a dielectric-dependent hybrid+SOC run on junction between SrSn0.5Ge0.5O3 and sodium tantalate, coherently strained to (001)-oriented SrTiO3 (remark: this method failed a lab check: barrier for electrons) finished: electron barrier from the first layer into the second = 0.754 eV
HSE06+SOC run on junction between InAsSb (56.25% Sb) and InGaSb (62.5% In), coherently strained to (110)-oriented In0.625Ga0.375Sb (remark: a layer has next to no gap) finished: electron barrier from the first layer into the second = 0.376 eV, hole barrier from the first layer into the second = -0.190 eV, theoretical first layer's gap = -0.056 eV, theoretical second layer's gap = 0.130 eV
HSE06+SOC run on junction between InAlSb (25% In) and InAsP (6.25% P), coherently strained to (001)-oriented AlSb finished: electron barrier from the first layer into the second = -1.441 eV, hole barrier from the first layer into the second = 0.306 eV, theoretical first layer's gap = 1.350 eV, theoretical second layer's gap = 0.215 eV
a dielectric-dependent hybrid+SOC run on K0.5Ag0.5NbO3/SrTiO3 on SrTiO3(001) (remark: this method failed a lab check: barrier for electrons) finished: electron barrier from the first layer into the second = 0.602 eV
HSE06+SOC run on GaSb/In0.125Al0.125Ga0.75As0.5Sb0.5 on InP0.875Sb0.125(001) finished: electron barrier from the first layer into the second = -0.376 eV, hole barrier from the first layer into the second = 0.426 eV, theoretical first layer's gap = 0.698 eV, theoretical second layer's gap = 0.748 eV
HSE06+SOC run on Al0.8125Ga0.1875As0.5625P0.4375/AlAs0.625P0.375 on GaP0.9375Sb0.0625(001) finished: electron barrier from the first layer into the second = -0.098 eV, hole barrier from the first layer into the second = 0.070 eV, theoretical first layer's gap = 1.872 eV, theoretical second layer's gap = 1.845 eV
HSE06+SOC run on AlAs0.5Sb0.5/In0.4375Ga0.5625As on In0.4375Ga0.5625As(001) finished: electron barrier from the first layer into the second = -0.793 eV, hole barrier from the first layer into the second = -0.001 eV, theoretical first layer's gap = 1.504 eV, theoretical second layer's gap = 0.710 eV
HSE06+SOC run on junction between In0.25Al0.6875Ga0.0625As and indium phosphide, coherently strained to (001)-oriented InP finished: electron barrier from the first layer into the second = -0.480 eV, hole barrier from the first layer into the second = 0.165 eV, theoretical first layer's gap = 1.699 eV, theoretical second layer's gap = 1.384 eV